r²SCAN gives Ni7Sn (space group Fm-3m) (at 1.5 GPa) a density of states N(E) averaged over approximately EF ± 0.2 eV of 0.976 states/eV per atom, a spin polarisation in the vicinity of the Fermi level of -65.94 % and a maximum site-projected spin moment of 0.846 μB.
DFT-LDA gives CeCoGeH (space group P4/nmm) (remark: doubtful: the average over energy may be far from the value at the Fermi level itself, and can even change the other way) a density of states N(E) averaged over approximately EF ± 0.2 eV of 1.460 states/eV per atom.
r2SCAN-L gives ZnPbTi4N2 (space group P-6m2) a density of states N(E) averaged over approximately EF ± 0.2 eV of 0.616 states/eV per atom.
DFT-LDA predicts that ScIr2Al (space group Fm-3m) has a density of states N(E) averaged over approximately EF ± 0.2 eV of 0.064 states/eV per atom, an arithmetic mean of the Voigt and Reuss shear moduli of 120.1 GPa, a Young's modulus (Voigt–Reuss–Hill average) of 305.9 GPa, an elastic stiffness c11 of 369.5 GPa, an elastic stiffness c12 of 153.6 GPa and an elastic stiffness c44 of 128.9 GPa.
AM05 gives Hf2Ni3Cu3 (space group R32) (on the lattice of Ti2Ni3Cu3) a density of states N(E) averaged over approximately EF ± 0.2 eV of 0.417 states/eV per atom.
r²SCAN predicts that NbCo4Al3 (space group I4/mmm) (-2% biaxial strain in the (001) plane) has a density of states N(E) averaged over approximately EF ± 0.2 eV of 0.734 states/eV per atom, a strain energy Es of 71.58 meV per atom and an average in-plane normal stress (+ tensile, − compressive) of 1.970 GPa.
HSE06+D3(BJ) gives SeTe (space group C2/m) (+2% biaxial strain in the (001) plane, other dimensions held) a density of states N(E) averaged over approximately EF ± 0.2 eV of 0.238 states/eV per atom and a mean Fermi velocity ⟨vF⟩ of 9.120 10⁵ m/s.
optPBE-vdW gives PdAg2Te (space group Cmcm) a density of states N(E) averaged over approximately EF ± 0.2 eV of 0.121 states/eV per atom.
GGA-PBEsol predicts that MgGa (space group C2/m) (+1.6% uniaxial strain along [001]) has a density of states N(E) averaged over approximately EF ± 0.2 eV of 0.388 states/eV per atom, a mean Fermi velocity ⟨vF⟩ of 10.62 10⁵ m/s and an applied uniaxial stress (σ > 0 for tension) of 1.302 GPa.
GGA-PBEsol gives Ga3AlNAs3 (space group Pmm2) a density of states N(E) averaged over approximately EF ± 0.2 eV of 0.041 states/eV per atom.
GGA-PBEsol gives WMg6 (space group Fm-3m) a density of states N(E) averaged over approximately EF ± 0.2 eV of 1.066 states/eV per atom, an arithmetic mean of the Voigt and Reuss shear moduli of 26.86 GPa, a Young's modulus (Voigt–Reuss–Hill average) of 69.47 GPa, an elastic stiffness c11 of 77.56 GPa, an elastic stiffness c12 of 45.27 GPa and an elastic stiffness c44 of 37.77 GPa.
r²SCAN gives V2Al5Fe (space group Cmmm) a density of states N(E) averaged over approximately EF ± 0.2 eV of 0.284 states/eV per atom, a spin polarisation in the vicinity of the Fermi level of -78.29 % and a maximum site-projected spin moment of 2.848 μB.
WC gives Sc4RhAg3 (space group P4/mmm) a density of states N(E) averaged over approximately EF ± 0.2 eV of 0.887 states/eV per atom.
r²SCAN predicts that Ca2Co2CuO5 (space group Amm2) has a density of states N(E) averaged over approximately EF ± 0.2 eV of 0.241 states/eV per atom, a spin polarisation in the vicinity of the Fermi level of -48.58 % and a maximum site-projected spin moment of 2.332 μB.
r2SCAN+D3(BJ) gives SnV2S5Te (space group P3m1) (+1% biaxial strain in the (0001) plane) a density of states N(E) averaged over approximately EF ± 0.2 eV of 0.155 states/eV per atom, a spin polarisation in the vicinity of the Fermi level of 79.70 %, a maximum site-projected spin moment of 1.296 μB, a strain energy Es of 2.436 meV per atom and an average in-plane normal stress (+ tensile, − compressive) of 1.873 GPa.
r²SCAN gives Nd2Co2Al (space group Immm) (at 10 GPa) a density of states N(E) averaged over approximately EF ± 0.2 eV of 0.850 states/eV per atom, a spin polarisation in the vicinity of the Fermi level of 19.93 % and a maximum site-projected spin moment of 2.844 μB.
HSE gives hcp lutetium a density of states N(E) averaged over approximately EF ± 0.2 eV of 1.555 states/eV per atom and a mean Fermi velocity ⟨vF⟩ of 3.161 10⁵ m/s.
AM05 gives LaLuSbBi (space group R3m) a density of states N(E) averaged over approximately EF ± 0.2 eV of 0.164 states/eV per atom and a mean Fermi velocity ⟨vF⟩ of 5.854 10⁵ m/s.
vdW-DF-C09 predicts that CaScAl6 (space group P4/mmm) has a density of states N(E) averaged over approximately EF ± 0.2 eV of 0.352 states/eV per atom.
DFT-LDA predicts that BaLaTi2N5 (space group P4/mmm) (+0.5% uniaxial strain along [001]) has a density of states N(E) averaged over approximately EF ± 0.2 eV of 0.614 states/eV per atom.
HSE predicts that ZrMn4In (space group F-43m) (spins up-up-down-down) has a density of states N(E) averaged over approximately EF ± 0.2 eV of 0.610 states/eV per atom and a maximum site-projected spin moment of 3.225 μB.
GGA-PBEsol predicts that ordered In0.8Al0.2P0.2Sb0.8 (space group R3m) has a density of states N(E) averaged over approximately EF ± 0.2 eV of 0.042 states/eV per atom.
BLYP predicts that CrRu2 (space group C2/m) (-1.2% biaxial strain in the (001) plane) has a density of states N(E) averaged over approximately EF ± 0.2 eV of 1.040 states/eV per atom.
r²SCAN predicts that PdAuAgIn (space group F-43m) has a density of states N(E) averaged over approximately EF ± 0.2 eV of 0.311 states/eV per atom and a mean Fermi velocity ⟨vF⟩ of 12.06 10⁵ m/s.